{"formula": "low-density non-crystalline InGaZnO₄ (mass density 4.75 g/cm³)", "case": "Ga atom (bonded to 4 O; 3.66 Å from the defect) at interstitial H (charge -1; as H on metal; nearest metals In at 1.8 Å, Ga at 3.0 Å, Ga at 3.0 Å, In at 3.0 Å and Zn at 3.1 Å)", "xc": "DFT (r2SCAN)", "remark": "such values missed their lab check; a learned potential made the glass; usually not the lowest form at this charge", "quadrupole coupling C_Q of ⁷¹Ga [MHz]": 19.7, "field-gradient asymmetry η": 0.70}